First-principles data

- monoclinic HfO2 (P21/c), Ta on Hf's site next to Y on Hf's site, charge -1, spin 1/2, about C1 symmetry, nucleus: Y with 7 O at 2.17 to 2.36 Å, part of the defect, 3.31 Å from the atom with the most spin: DD-PBE0 on HSE06 geometries site spin magnetisation (Voronoi-cell integration) 0.001 electrons